According to r²SCAN, a Ga atom (bonded to 5 O; to 4 O without the defect; 3.85 Å from the defect) at interstitial H (charge +1; as a hydroxyl; nearest metals Ga at 2.3 Å, In at 2.4 Å, Ga at 2.5 Å, Ga at 2.8 Å and In at 3.0 Å) in amorphous phase of In-Ga-Zn-O with 2:1:1 cation stoichiometry (remark: such values missed their lab check; a learned potential made the glass) has a quadrupole coupling C_Q of ⁷¹Ga of -28.2 MHz and a field-gradient asymmetry η of 0.53. At the r2SCAN+rVV10 level, the etch step *RuF + *F → RuF2(g) (the Ru is an adatom, and takes F from the terrace) on Ru(0001) with 1.0×10¹⁴ cm⁻² F adsorbed on the terrace (in-plane supercell area: 1.01 nm2) (remark: not checked against measurements) shows a reaction energy (to the adsorbed products, before desorption) of 0.37 eV. At the r²SCAN level, Th located at the Σ5 (001) twist grain boundary of fcc Ir (1 solute atom per 0.74 nm²) (remark: only its sign was checked against measurements) shows a Rice-Wang change in the work of separation per solute atom (negative if embrittling) (solute at its most stable site on either fracture surface) of -3.07 eV and a change in the work of separation per area (solute at its most stable site on either fracture surface) of -0.67 J/m². According to HISS, an O vacancy near the interface of Si4O5N2 on Si(001) (3.4 Å into the amorphous Si4O5N2 from interface 2, at a site bonded to 2 Si, Fermi level at the VBM of Si, against O2 molecules) (remark: one site in one model; not checked against measurements) has a formation energy (charge +2) of 7.08 eV, a formation energy (charge +1) of 7.32 eV and a formation energy (charge 0) of 6.39 eV.